cubic Lu2O3 | r²SCAN+D3 | E_form: -3.9 eV/atom; vs experimental value: formation enthalpy -1878.2 kJ/mol, or -3.8932 eV/atom (298.15 K)
B20 RuGe [P213] | rVV10 | E_form: -0.2 eV/atom